{"compound": "Pt7TiSi2", "space_group": "I4/mmm", "method": "r2SCAN meta-GGA", "σ_abs/V for a small spherical nanoparticle in water at λ = 400–700 nm [μm²/μm³]": 10, "σ_abs/V for a small spherical nanoparticle in water at λ = 700–1350 nm [μm²/μm³]": 3.4}
{"compound": "PbNaRb2F6", "space_group": "I4/m", "method": "r2SCAN meta-GGA", "shortest Pb–F distance [Å]": 2.23, "shortest Na–F distance [Å]": 2.26, "shortest Rb–F distance [Å]": 2.92}
{"compound": "InY2La", "space_group": "Immm", "method": "r2SCAN meta-GGA", "La-site Vzz [×10²¹ V/m²]": -5.71, "La quadrupolar asymmetry parameter ηQ": 0.25, "absolute value of the nuclear quadrupole coupling constant of lanthanum [MHz]": 28.4, "highest NQR transition frequency for La [MHz]": 6.06, "Y-site Vzz [×10²¹ V/m²]": 4.95, "Y quadrupolar asymmetry parameter ηQ": 0.81}
{"compound": "Pt3Cu2O8", "space_group": "C2/m", "method": "r²SCAN+U", "max. atomic-sphere spin moment ms [μB]": 0.68}
{"compound": "YScRh2", "space_group": "P4/mmm", "method": "r2SCAN meta-GGA", "atomic volume [Å³ per atom]": 18.2}
{"compound": "Bi2SrBa2", "space_group": "P4/mbm", "method": "HSE06 hybrid DFT", "calculated E_gap [eV]": 0.00}
{"compound": "TcNb4Ta4", "space_group": "I4/mmm", "method": "r2SCAN meta-GGA", "σ_abs/V for a small spherical nanoparticle in water at λ = 400–700 nm [μm²/μm³]": 12, "σ_abs/V for a small spherical nanoparticle in water at λ = 700–1350 nm [μm²/μm³]": 5.1}
{"compound": "MgPdIn", "space_group": "Pnma", "method": "r2SCAN meta-GGA", "per-atom electron population of the occupied Pd(4d) states": 9.5, "barycentre of the filled part of the Pd 4d band referenced to the Fermi energy [eV]": -3.30, "per-atom electron population of the occupied In(5s) states": 1.3, "barycentre of the filled part of the In 5s band referenced to the Fermi energy [eV]": -5.85, "per-atom electron population of the occupied In(5p) states": 2.6, "barycentre of the filled part of the In 5p band referenced to the Fermi energy [eV]": -2.97}
{"compound": "Dy5S7", "space_group": "C2/m", "method": "r2SCAN meta-GGA", "elastic stiffness constant C46 [GPa]": -1.4}
{"compound": "CeBaRb2S4", "space_group": "Imma", "method": "r²SCAN+rVV10", "electron effective mass along the a axis [mₑ]": 8.0}
{"compound": "Pt4PdSb2", "space_group": "P4/mmm", "method": "r2SCAN meta-GGA", "formation energy [eV atom⁻¹]": -0.28}
{"compound": "Nb7Sr6O21", "space_group": "R-3", "method": "r2SCAN meta-GGA", "average QTAIM charge of Sr [e]": 1.64, "average QTAIM charge of Nb [e]": 2.61, "average QTAIM charge of O [e]": -1.34}